According to PET-MAD-S 1.6 (machine-learned potential), La2Au6Si (P-3m1) has a ΔHf of -0.64 eV per atom. At the DFT (PBEsol) level, lead aluminum tantalum oxide (Pb2AlTaO6) (Fm-3m) shows a ΔHf of -2.32 eV per atom. At the SevenNet-0 (machine-learned potential) level, AsInSeZn (R3m) shows a ΔHf of -0.44 eV per atom. At the HSE06 hybrid DFT level, lanthanum nickel arsenide (LaNiAs2) (P4/nmm) (remark: doubtful: it includes the strain energy of another functional's geometry) shows a ΔHf of -1.01 eV per atom. According to MACE-MPA-0 (machine-learned potential), FePd6Au (P4/mmm) has a ΔHf of -0.08 eV per atom. According to PBEsol+D3(BJ), InLaOSe2 (Aem2) has a ΔHf of -1.90 eV per atom. At the DFT (PBEsol) level, Na2CoF6 (Fm-3m) (remark: doubtful) shows a ΔHf of -2.16 eV per atom. At the DFT (PBEsol) level, the Ru-Co-Al compound RuCoAl (Cmcm) shows a ΔHf of -0.17 eV per atom. According to r²SCAN+D3(BJ), BiSbSe4 (C2/m) (remark: doubtful: it relaxed to a cell whose proportions differ from the given one's by over 8%) has a ΔHf of -0.20 eV per atom. At the DFT (PBEsol) level, ordered Cs0.5K0.5HI2 (I422) shows a ΔHf of -0.93 eV per atom. At the PET-OMAD-S (machine-learned potential) level, ordered Sc4GeNSe1.5S0.5 (C2/m) shows a ΔHf of -1.49 eV per atom. According to r²SCAN+rVV10, the Pd-Au-Ni compound PdAu5Ni4 (Cmmm) has a ΔHf of 0.08 eV per atom. At the SevenNet-0 (machine-learned potential) level, the Mn-Fe-Ni compound MnFe8Ni3 (Pmmm) shows a ΔHf of -0.01 eV per atom. At the r²SCAN+D3(BJ) level, S6Se4Sn4Ta (P3m1) shows a ΔHf of -0.62 eV per atom. At the RPA@r²SCAN level, the Zr-Ir-Pd compound ZrIr2Pd (P4/mmm) shows a ΔHf of -0.73 eV per atom. At the DFT (PBEsol) level, cesium zinc indium chloride (CsZnInCl6) (P312) shows a ΔHf of -1.41 eV per atom.